MACE-MPA-0+D3(BJ) (machine-learned potential) run on Ga2Al2BAs5 (Cm), Cm order with 53% unlike pairs finished: cell volume per atom = 20.9 Å³ per atom